Computed values

Mo(110)-(2×1) with 0.5 ML of O in threefold hollow sites, surface Mo atom (bonded to H, O and 10 Mo; 1.1 Å below the adsorbate-free surface's top heavy atom) beside intact adsorbed GeH4, coverage 0.89 × 10¹⁴ cm⁻²; r²SCAN+rVV10 (remark: at best metastable, as a reacted form is lower); r(Mo-H): 1.98 Å; r(Mo-O): 2.08 Å; lower end of the Mo–Mo bond-length range: 2.61 Å; longest Mo–Mo bond length: 3.22 Å